formula; symmetry; case; method; remark; result
*CCH₂CH₂C → *CCH₂CHC + *H over Ir(211); -; -; harmonic transition-state theory on RPBE//rev-vdW-DF2; -; "log₁₀ of the forward rate constant k_f (s⁻¹) at 200 °C 2.9; log₁₀ of the forward rate constant k_f (s⁻¹) at 300 °C 4.7; log₁₀ of the forward rate constant k_f (s⁻¹) at 400 °C 6.0; log10(k_rev/s⁻¹) at 300 °C, per site at unit coverages 2.9"
aqueous [Hf(C2H5NO2)(OH)2(H2O)3]²⁺; -; "pentagonal bipyramidal, singlet, ligand bound by 2 carboxyl O, protonated at amine N; ligand, in any protonation state: glycinate"; B3LYP-D4/C-PCM with 12 explicit outer waters; -; "mean length of the Hf–O bonds to the ligand's carboxyl donors 2.317 Å; average Hf–OH bond length 2.028 Å; average hafnium–water bond length 2.220 Å; number of H-bonds donated by the solute to the outer waters 9; total number of HBs accepted from the outer solvating waters 3"
VN; P6̄m2, hexagonal; ruthenium interstitial migration; optB86b-vdW on r²SCAN geometries; not checked against measurements; true interstitial energy above the ground-state configuration on a host lattice site 0.69 eV
amorphous indium gallium zinc oxide with an atomic ratio of In:Ga:Zn = 5:1:6; -; "Ga atom (bonded to 4 O; 2.57 Å from the defect) at an O vacancy holding two H (charge +2; as one H on metal and a hydroxyl; the missing O was bonded to 3 In; nearest metals In at 2.0 Å, In at 2.3 Å, In at 2.6 Å, In at 2.9 Å and In at 3.3 Å)"; r²SCAN; "not checked against measurements; a learned potential made the glass; without the cell's charged background, about 0.2 eV higher per unit of positive charge; with the core hole its sign may differ"; "initial-state Ga 1s core-level shift (CLS) from the mean Ga binding energy in the defect-free film 0.35 eV; initial-state gallium 1s core-electron binding energy minus that of the same atom without the defect 0.41 eV"
the reaction TiHCl3* → TiCl3* + H* on Al-terminated Al3Ti(110); -; -; rev-vdW-DF2; this method puts whole depositions too far uphill; surface reaction energy ΔE, each adsorbate in its own cell 0.40 eV
α-quartz SiO2(0001) with 9.7 geminal silanols per nm²; -; etch step (*O)2Si(OH)2 + FNO(g) → (*O)2SiF(OH) + OH(NO)(g) (FNO replacing OH), 1.44 nm² cell; transition-state theory on rev-vdW-DF2//r²SCAN+rVV10; "r2SCAN+rVV10 missed its lab check on barriers; a lower path may exist"; "common logarithm of the reaction frequency per free site in s⁻¹ at 25 °C, gas supplied at 1 Torr -6.4; common logarithm of the reaction frequency per free site in s⁻¹ at 250 °C, gas supplied at 1 Torr -3.5; common logarithm of the reaction frequency per free site in s⁻¹ at 600 °C, gas supplied at 1 Torr -1.7; base-10 logarithm of the forward rate constant in s⁻¹ at 25 °C, with the adsorbed state as the initial state 0.8; base-10 logarithm of the forward rate constant in s⁻¹ at 250 °C, with the adsorbed state as the initial state 4.9"
fluorine-passivated β-Ga₂O₃(010) with 11.6 fluorine atoms per nm²; -; reaction Ga* + 3 F* + Hacnac(g) → Ga vacancy + GaF2(acnac)(g) + HF(g) (acnac = 4-iminopent-2-en-2-olate) at a top Ga atom (originally bonded to 3 F and 2 O), lateral cell area of 1.37 nm²; HSE06-D3(BJ)//r²SCAN+rVV10; "r2SCAN+rVV10 missed its lab check on which materials etch; the surface is metastable, as it has a lower form"; overall reaction energy per removed atom 3.20 eV
Si; Fd3̄m, cubic; Si-site V impurity at the 90-degree Shockley partial dislocation, Burgers vector 1/6⟨112⟩, line along ⟨110⟩, glide plane (111), core structure: glide set, with the double-period reconstruction, one defect per 15.4 Å of line; HSE06 on r²SCAN geometries; not checked against measurements; "most stable charge state at the dislocation core with the Fermi level at mid-gap -1 e; ground-state charge of the defect in bulk material away from the dislocation, E_F at the middle of the band gap -1 e; charge transition level ε(0/-1) at the dislocation core, relative to the bulk VBM 0.30 eV; charge transition level ε(0/-1) in the bulk, relative to the VBM 0.23 eV"
gaseous Ga(C5Me5); -; name: (pentamethylcyclopentadienyl)gallium; ωB97M-V//ωB97X-D3(BJ); not checked against measurements; vertical ionisation energy (VIE) 7.68 eV
CdTe; F-43m; slip by 1/2[1-10] on (111), in the shuffle set, with 10×10²⁰ free electrons per cm³; LDA on r²SCAN geometries; not checked against measurements; unstable stacking-fault energy, also relaxed sideways 198 mJ/m²
reaction in water of the OH⁻ anion with the silicon nitride model compound Si(OH)₃-NH₂ to break the Si–N bond; -; no further explicit waters, etchant at 1 mol/L, associative path; DLPNO-CCSD(T)/CBS//B3LYP-D4 plus ωB97M-V/SMD solvation; "this method missed its lab check; with so few waters the separated reactants lie too high, so the etchant seems too reactive"; "ΔG_RC relative to isolated reactants (T = 25 °C) -46.1 kJ mol⁻¹; Gibbs energy of activation Δ‡G for TS1 measured from the isolated reactants (formation of the Si-O bond, 25 °C) 44.7 kJ mol⁻¹; free energy of the adduct intermediate relative to the isolated reactants at 25 °C -18.0 kJ mol⁻¹; product-complex free energy at 25 °C, referenced to the free reactants -83.8 kJ mol⁻¹"
a-InGaZnO₄ with OH coverage of 6.9 nm⁻²; -; "Cl atom (bonded to In; accepting an H bond from O; one of 2 alike) of intact adsorbed InCl3, surface coverage 0.86 nm⁻²"; PBEsol ΔSCF on r²SCAN+rVV10 geometries; "its lab check passed, but had no case like this; one small patch, and a learned potential made the glass; the surface is metastable, as it has a lower form; partly dissociated, with a bond stretched by over 18%; a bond of the surface opens"; Cl 2p3/2 core-electron binding energy (CEBE) from the adsorbate-free substrate's vacuum level on a scale anchored to one measured line 203.62 eV
near-interfacial Si atom occupying one C site in a stack of SiO₂ on the polar planes of 4H-SiC; -; 0.4 Å into the 4H-SiC from interface 2, the C face, (000-1), of 4H-SiC against SiO2, at a site bonded to 4 Si, Fermi level at the VBM of 4H-SiC, against Si and graphite; HSE; "one site in one model; includes a wider rearrangement of the stack; not converged with the cell's size; not checked against measurements"; E_form(q = -2) 10.88 eV
clean Si(001)-(2×1); -; "reaction Ge2H6(g) → Ge2H5* + H* (dissociative adsorption; Ge2H5 goes to the Ge atom and H to the Si atom) at neighbouring atoms of two dimers in one row (bare Si and bare Ge), 2.36 nm² slab cell"; transition-state theory on HSE06-D3(BJ)//r²SCAN+rVV10; r2SCAN+rVV10 missed its lab check on barriers; "base-10 logarithm of the rate constant (s⁻¹) at 800 °C, with the adsorbed state as the initial state 9.9; base-10 logarithm of the rate constant (s⁻¹) at 1000 °C, with the adsorbed state as the initial state 10.2"
a bilayer of WSSe (S-W-Se from the bottom) on WSe2 in AbA BcB stacking; -; sites lettered from the bottom, anions in capitals, strained to a common lattice; r²SCAN+rVV10; not checked against measurements; theoretical bandgap 1.0 eV
process HfBr(g) + e⁻ → Hf(g) + Br⁺(g) + 2e⁻; -; -; ωB97M-V//ωB97X-D3(BJ); "not checked against measurements; includes a large, rough spin-orbit shift; an atom's spin-orbit lowering may be too small"; thermochemical threshold at 0 K 15.97 eV
Sc(CH₃CH(CH₂)CH₃)Br₂* on Al–Sc-terminated Al₃Sc(111); -; -; RPBE//rev-vdW-DF2; the same calculation in rev-vdW-DF2 missed its lab check; E_form using solid Sc and HBr, CH₄ and H₂ gases as references -1.16 eV
bare Ru(0001) versus methylated amorphous SiO₂ (SiOCH model) with 2.8 Si-CH₃ per nm² and 1.4 OH per nm²; -; "initial uptake of bis(cyclopentadienyl)ruthenium after the inhibitor acetic acid (100 Pa; a layer with a one-molecule gap in each cell wherever it stays, which leaves SiOCH with none), precursor partial pressure 10 Pa"; transition-state theory on r²SCAN+rVV10 (no better than guessing on published processes); "this method missed its lab check on sticking probabilities; first steps on ideal surfaces, not a film's selectivity; one patch of a glass that a learned potential made; the slab may have a lower form; this approach missed its lab check on selectivity; uptake on Ru(0001) is rough; uptake on SiOCH may be too low"; "orders of magnitude by which uptake on Ru(0001) is faster than on SiOCH at 150 °C -5.4; orders of magnitude by which uptake on Ru(0001) is faster than on SiOCH at 250 °C -5.2; orders of magnitude by which uptake on Ru(0001) is faster than on SiOCH at 350 °C -5.1"
a 5-atom Bi cluster on Mo(110); -; lowest form found, unreacted with the surface; GGA-PBEsol; "the same calculation in r2SCAN+rVV10 missed its lab check; a larger cell may hold a lower, longer shape"; "E_b = [n E_adatom/slab − E_cluster/slab − (n − 1) E_slab]/n -0.09 eV; energy to remove one atom from the cluster as an isolated adatom -0.03 eV; average binding energy per atom of the supported cluster, free-atom reference (positive = bound) 4.55 eV; energy to split into supported clusters of 3 and 2 atoms -0.13 eV"
AlN; P6₃mc, hexagonal; PKA on the N sublattice, wurtzite, coordinated by 4 Al, 192-atom supercell at 0 K, recoil direction about 3° from [0001̄] and 3° from the direction to a bonded neighbor, impact parameter 0.1 Å with the Al atom 1.9 Å ahead; r²SCAN molecular dynamics; -; "max. PKA displacement (E_PKA = 35.7 eV) 1.46 Å; max. PKA displacement (E_PKA = 42.8 eV) 1.52 Å; max. PKA displacement (E_PKA = 51.4 eV) 1.57 Å; max. PKA displacement (E_PKA = 61.6 eV) 1.63 Å; max. PKA displacement (E_PKA = 74 eV) 1.70 Å; max. PKA displacement (E_PKA = 88.7 eV) 1.84 Å"
gas-phase abstraction Ru(EtCp)2 + OH → Ru(cyclo[C(CH2CH2)CHCHCHCH])(EtCp) + H2O; -; -; ωB97M-V//ωB97X-D3(BJ); this method missed its lab check on activation energies; activation enthalpy at 298 K relative to the separated reactants on the doublet surface -8.2 kJ mol⁻¹
gas-phase reaction [GaCl2(NEt2)]2 → 2 GaCl2(NEt2); -; -; r²SCAN-D4//PBE0-D3(BJ); not checked against measurements; ΔH_diss at 298 K 236.8 kJ mol⁻¹
zincite (ZnO); -; manganese incorporated on the zinc sublattice (Mn_Zn), charge +1, spin 2, about Cs symmetry, nucleus: O with 1 Mn at 1.89 Å and 3 Zn at 2.00 to 2.06 Å, 1.89 Å from the atom with the most spin, mean of 2 alike; r²SCAN on HSE06 geometries; in a test radical the isotropic part was over 25% off the all-electron value; "¹⁷O A_iso -8.72 MHz; A_dip(¹⁷O) (A∥ = A_iso + 2A_dip) 3.22 MHz"
RuSi; Pm3̄m, cubic; B bound to the Ru vacancy, B surrounded by 2 Si and 4 Ru, with matrix Si pushed off the lattice sites; r²SCAN+rVV10 on rescaled r²SCAN geometries; not checked against measurements; "ZPE-uncorrected E_bind(B_i–vacancy) with attraction taken as positive 0.72 eV; zero-point-corrected vacancy binding energy E_bind of interstitial B (ZPE from r2SCAN, positive when binding is favorable) 0.73 eV"
the aqueous half-reaction [SbF(OH)5]⁻ + 2 H⁺ + 2 e⁻ ⇌ [SbF(OH)3]⁻ + 2 H2O; -; -; ωB97M-V/SMD//B3LYP-D4 with no outer waters; "this method missed its lab check; the method's mean absolute error on like measurements is 0.49 V"; standard electrode potential relative to the standard hydrogen electrode (SHE) 0.46 V
V_N in a TiN(111)/m-HfO₂(001)/TiN(111) stack; -; at a depth of 3.5 Å into the electrode from interface 1, bonded to 6 Ti, 6.3×10¹³ cm⁻²; LAK; "one site in one model; not checked against measurements"; E_f(E_F,electrode) relative to molecular N₂ 2.97 eV
gas-phase DEA channel P(SiH₃) + e⁻ → P⁻ + SiH₃; -; -; PBE0-D3(BJ)//ωB97X-D3(BJ); not checked against measurements; thermochemical threshold at 0 K 1.93 eV
adsorbate-free Ru(0001); -; C atom (bonded to 3 H and O) of intact adsorbed SiMe3(OMe), surface coverage 0.99 nm⁻²; r²SCAN ΔSCF on r²SCAN+rVV10 geometries; not checked against measurements; "core-level C 1s binding-energy shift (relative to C bonded to 3 H and O in gaseous SiMe3(OMe), after adding the adsorbate-free surface's work function) -0.94 eV; initial-state part of the C 1s shift (relative to C bonded to 3 H and O in gaseous SiMe3(OMe), after adding the adsorbate-free surface's work function) 1.74 eV; final-state (screening) part of the C 1s shift (relative to C bonded to 3 H and O in gaseous SiMe3(OMe), after adding the adsorbate-free surface's work function) -2.68 eV"
Sr-doped polar orthorhombic ZrO₂ (Pca2₁) with Sr on 3.12% of cation sites and charge-compensating vacancies on 1.56% of O sites; -; (001) film with ε_xx = ε_yy = +1% in the film plane, one Zr₃₁SrO₆₃ SQS supercell, homogeneous reversal via space group Pbcm, O atoms traversing the cation planes; r²SCAN+rVV10; "this method missed its lab check; real films switch at far lower fields"; "homogeneous-switching coercive field from the path's steepest slope, forward 14.4 MV/cm; homogeneous-switching coercive field from the path's steepest slope, backward 14.4 MV/cm"
electron-induced cleavage of a free C₂F₅ molecule into neutral CF₃, the CF₂⁺ fragment ion and 2 outgoing electrons; -; parent molecule: pentafluoroethyl radical; PBE0-D3(BJ)//ωB97X-D3(BJ); not checked against measurements; thermochemical threshold at 0 K 13.70 eV
dissociation of SiH₂N(C(CH₃)(NCH(CH₃)₂))(CH(CH₃)₂)* into SiHN(C(CH₃)(NCH(CH₃)₂))(CH(CH₃)₂)* and H* on the Si-terminated CoSi₂(111) surface; -; -; RPBE//rev-vdW-DF2; -; barrier height from the adsorbed reactant to the transition state 0.45 eV
reaction Sn(OH)₄(g) + e⁻ → Sn(OH)₃⁻(g) + OH(g); -; -; B2GP-PLYP-D3(BJ)//ωB97X-D3(BJ); not checked against measurements; thermochemical threshold at 0 K 0.72 eV